Calculated properties

orthorhombic ordered Sr0.5Ca0.5 (Pmma)
functional: r2SCAN meta-GGA
ε″ (interband, 3 eV): 2.4
ε″ (interband, 5 eV): 1.8

tetragonal FeIr4Al5 (P4/mmm)
functional: r2SCAN meta-GGA
Fe 3d projected DOS at the Fermi level (states/eV per Fe atom): 0.55
Ir 5d projected DOS at the Fermi level (states/eV per Ir atom): 0.11
Al 3p projected DOS at the Fermi level (states/eV per Al atom): 0.061

Sr2Ag (C2/m)
functional: r2SCAN meta-GGA
shortest Ag–Ag distance: 3.01 Å
first-neighbor distance r(Sr–Ag): 3.25 Å

tetragonal Cs5Au4At (I4/m)
functional: r2SCAN meta-GGA
electric field gradient Vzz at At: -5.16 ×10²¹ V/m²
asymmetry parameter η of the At EFG tensor: 0.00

cubic MgTiRhZn (F-43m)
functional: r2SCAN meta-GGA
ε″ (interband, 0.5 eV): 21
ε″ (interband, 0.75 eV): 30
ε″ (interband, 1 eV): 29
ε″ (interband, 1.25 eV): 34
ε″ (interband, 1.5 eV): 33
ε″ (interband, 2 eV): 20

monoclinic CsSrVO4 (P2_1/m)
functional: HSE06 hybrid DFT
calculated direct gap Eg^dir: 5.69 eV
calculated Eg (with SOC): 5.67 eV

monoclinic Rb2PuF7 (C2/c)
functional: r2SCAN meta-GGA
energy separation to the next valence band of the same spin: 0.00 eV
energy offset to the valence-band maximum of the other spin channel: 0.77 eV

orthorhombic FePt6Zn5 (Immm)
functional: r2SCAN meta-GGA
electron occupation of the 3d subshell per iron atom: 6.4
barycentre of the filled part of the Fe 3d band referenced to the Fermi energy: -3.97 eV
electron occupation of the 5d subshell per platinum atom: 9.3
barycentre of the filled part of the Pt 5d band referenced to the Fermi energy: -3.52 eV
electron occupation of the 3d subshell per zinc atom: 10
barycentre of the filled part of the Zn 3d band referenced to the Fermi energy: -7.46 eV

MnCr(PO4)2 (P1)
functional: r2SCAN+U
hole effective mass at 7° from the b axis: 5.9 m_0
hole mass mh at 7 degrees from [10−1]: 27 m_0

monoclinic Sc6C2AsS3 (C2/m)
functional: r2SCAN meta-GGA
mean Bader effective charge QB of Sc: 1.73 e
mean Bader effective charge QB of C: -2.21 e
mean Bader effective charge QB of As: -1.67 e
mean Bader effective charge QB of S: -1.44 e

triclinic CaV2(P2O7)2 (P-1)
functional: r2SCAN+U
dE_g/dP: -14.7 meV/GPa
calculated ∂Eg/∂(ln V): 1.07 eV
calculated direct-gap volume deformation potential aV: 1.23 eV
volume dependence of the magnetic moment, ∂ln m/∂ln V: 0.07
bulk modulus −V(∂P/∂V): 72.9 GPa

La3Ga3Al2SnO14 (P321)
functional: r2SCAN meta-GGA
bulk-to-shear modulus ratio: 2.76
compressional wave velocity: 6.06 km/s
vt: 2.99 km/s
vm: 3.36 km/s
T_Debye: 424 K
amorphous limit of the lattice thermal conductivity: 1.2 W m-1 K-1

trigonal RbPu2Br6 (P-31m)
functional: r2SCAN+rVV10
magnetization M: 0.00 μB per atom

tetragonal Y2Pt4CuSb3 (P-4m2)
functional: r2SCAN meta-GGA
resistivity–mean free path product along the worst axis: 31.1 ×10⁻¹⁶ Ω m²

orthorhombic KBi(C2O4)2·5H2O (Fdd2)
functional: r2SCAN+rVV10
C44: 24.6 GPa
C55: 6.1 GPa
C66: 8.4 GPa

monoclinic MnZrSe3 (P2_1/m)
functional: r2SCAN+rVV10
E_hull: 39 meV/atom
cohesive energy: 4.78 eV/atom
calculated density: 5.45 g cm⁻³

triclinic Cu13Au2 (P-1)
functional: r2SCAN meta-GGA
Cu 3d projected DOS at the Fermi level (states/eV per Cu atom): 0.096
Au 5d projected DOS at the Fermi level (states/eV per Au atom): 0.083

orthorhombic AgScSe2 (P2_12_12_1)
functional: r2SCAN meta-GGA
average Bader volume per Ag atom: 20.6 Å³
average Bader volume per Sc atom: 10.9 Å³
average Bader volume per Se atom: 28.9 Å³

tetragonal ReIn2H5 (I4mm)
functional: r2SCAN+rVV10
CBM effective mass: 0.44 m_0

orthorhombic ScHf2Pd4Ge4 (Immm)
functional: r2SCAN meta-GGA
size of the Hf NMR quadrupolar coupling CQ: 766 MHz
highest Hf NQR frequency: 152 MHz
electric field gradient Vzz at Pd: -3.05 ×10²¹ V/m²
asymmetry parameter η of the Pd EFG tensor: 0.38
size of the Pd NMR quadrupolar coupling CQ: 48.7 MHz
highest Pd NQR frequency: 14.2 MHz

tetragonal NaLiU2S5 (I4/m)
functional: r2SCAN meta-GGA
effective mass of holes in the a–b plane: 5.0 m_0
hole mass parallel to the c-axis: 26 m_0

tetragonal FrEuCl3 (P4/mbm)
functional: r2SCAN+rVV10
mean Bader effective charge QB of Fr: 0.89 e
mean Bader effective charge QB of Eu: 1.58 e
mean Bader effective charge QB of Cl: -0.82 e

trigonal FePtPaO6 (P-31c)
functional: r2SCAN+U
me* (DOS): 9.1 m_0
effective density of states in the conduction band at 300 K: 6.9e+20 cm⁻³
CB1–CB2 separation within the CBM spin channel: 0.00 eV
hole effective mass: 3.6 m_0
hole density-of-states effective mass: 8.3 m_0
Nv at 300 K: 6e+20 cm⁻³

gugiaite (Ca2BeSi2O7)
functional: r2SCAN meta-GGA
electron occupation of the 3p subshell per silicon atom: 0.9
occupied Si 3p band center relative to the valence band maximum: -3.83 eV
electron occupation of the 2p subshell per oxygen atom: 5.2
occupied O 2p band center relative to the valence band maximum: -2.21 eV